Calculated properties

| formula | symmetry | method | mean energy of a set of vacancies [eV] |
|---|---|---|---|
| MnBe3 | P4/mmm | DFT (r2SCAN) | 1.92 |
| CuGa3Pr2 | No. 156 | DFT (r2SCAN) | 1.75 |